a learned potential, harmonic, on a structure that the potential relaxed and DFT didn't predicts that Bi4 F1 In1 in P3̄m1 has a MLIP-predicted lowest ω_opt(Γ) (< 0 if imaginary) of 15 cm^-1, a MLIP highest zone-center phonon frequency without the non-analytical correction of 287 cm^-1, a lowest phonon frequency at cell-doubling wavevectors from a machine-learning potential (negative if imaginary) of -77 cm^-1, a most negative phonon frequency (MLIP, 0 if no imaginary modes) of -92 cm^-1 and a phonon ω_max (MLIP) of 308 cm^-1.
r2SCAN+rVV10, from the optical spectrum predicts that Hg1 S2 Ta1 in Pbcm has an intraband plasma frequency of 3.27 eV.
r2SCAN gives Mo1 O6 Rb2 Se1 in Pnma a net magnetization of 0.0 μ_B/atom.
r2SCAN, Reuss's bound at 300 K predicts that B2 Rh3 Tm1 in P6/mmm has a Reuss bulk modulus K_R at room temperature (r2SCAN) of 220.2 GPa.